Calculated properties

We ran DD-PBE0 on HSE06 geometries on a Fe_i center in alpha-GaN (charge +1, spin 3/2, about C3v symmetry, nucleus: Ga with 4 N at 1.94 to 1.95 Å, 3.83 Å from the atom with the most spin, mean of 3 alike) (remark: the isotropic part lacks core polarization) and found that its isotropic hf interaction constant a of ⁶⁹Ga is -0.40 MHz and its axial hyperfine coupling constant b of ⁶⁹Ga (with A∥ = a + 2b) is 0.35 MHz. When H_i-Mg_Ga in beta-Ga2O3 (space group #12) (charge +1, spin 1/2, on the Ga site with 6 O at a mean 2.00 Å, about C1 symmetry, nucleus: Ga with 6 O at 1.93 to 2.11 Å, 2.11 Å from the atom with the most spin) is calculated with r2SCAN on HSE06 geometries (remark: the isotropic part lacks core polarization; in a test radical the isotropic part was over 25% off the all-electron value), the isotropic hf interaction constant a of ⁶⁹Ga is -40.0 MHz and the axial hyperfine coupling constant b of ⁶⁹Ga (with A∥ = a + 2b) is -0.64 MHz. We ran r2SCAN on HSE06 geometries on Ga_Si-Al_Si in diamond cubic Si (charge -1, spin 1/2, about C3v symmetry, nucleus: Ga with 3 Si at 2.37 Å and 1 Al at 2.60 Å, part of the defect and with the most spin) (remark: the isotropic part lacks core polarization; in a test radical the isotropic part was over 25% off the all-electron value) and found that its isotropic hf interaction constant a of ⁶⁹Ga is -26.8 MHz and its axial hyperfine coupling constant b of ⁶⁹Ga (with A∥ = a + 2b) is 85.3 MHz. We ran PBEsol on HSE06 geometries on a Li_Zn center in InGaZnO4 (indium gallium zinc oxide) (space group #10) (Ga and Zn ordered in rows, charge +1, spin 1, about C1 symmetry, nucleus: Ga with 5 O at 1.87 to 2.13 Å, 1.91 Å from the atom with the most spin) (remark: the isotropic part lacks core polarization) and found that its isotropic hf interaction constant a of ⁶⁹Ga is -35.0 MHz and its axial hyperfine coupling constant b of ⁶⁹Ga (with A∥ = a + 2b) is -0.47 MHz.